Calculated properties

With r²SCAN, we obtain for NiPt5Al2 (I4/mmm) (remark: doubtful: the cell and its end members may not have kept one structure) a ΔH_mix relative to Ni3Al (Pm-3m) and Pt3Al (Pm-3m) of -27.96 meV/atom.